crystal & space group & system & measured & method & net moment [μB/atom] \\
\hline
fcc Ni & - & - & saturation moment per atom = 0.6 μB (bulk) & RPBE & 0.67 \\
Sr2ZrRuO6 & I4/m & - & - & PBEsol & 0.20 \\
Ba$_{2}$LaRuS$_{6}$ & No. 148 & at 1.5 gigapascals & - & r2SCAN & 0.30 \\
brucite-type H$_{2}$FeO$_{2}$ & - & - & - & rev-vdW-DF2 & 0.80 \\
Eu2AgAl6Si4 & R-3m & - & - & PBE+U & 0.00 \\
LaFePtGe$_{2}$ & No. 119 & biaxially strained by +3% in the (001) plane & - & PBEsol & 0.49 \\
FeCoP & No. 38 & - & - & TPSS & 0.71 \\
Rh$_{2}$Co$_{4}$Ni & No. 44 & - & - & PBE & 1.15 \\